{"compound": "monoclinic HfO2", "space_group": "P21/c", "system": "Ba on Hf's site next to F on O's site, charge 0, spin 1/2, on the O site with 3 Hf at a mean 2.08 Å, about C1 symmetry, nucleus: Hf with 8 O at 2.04 to 2.88 Å, 2.16 Å from the atom with the most spin", "method": "DD-PBE0 on HSE06 geometries", "remark": "this charge is never the stable one; the isotropic part lacks core polarization", "isotropic hyperfine coupling constant of ¹⁷⁷Hf [MHz]": -9.58, "¹⁷⁷Hf dipolar HFC A_dip (A∥ = A_iso + 2A_dip) [MHz]": -0.50}
{"compound": "interstitial H in the near-interface region of the HfO₂/GaN(0001) system", "system": "3.9 Å into amorphous HfO₂ from interface 1, Ga face (0001) of GaN against HfO₂, bonded to 1 O at charge +1 and to 3 Hf at charge -1", "method": "HSE06", "remark": "one site in one model; its depth differs with its charge", "total spin magnetization in charge state -1 [Bohr magnetons]": 0.00, "d(H–Hf), shortest bond of the H atom, q = -1 [Å]": 2.034, "atomic charge of H in the intrinsic atomic orbital basis, charge state -1 [e]": -0.27}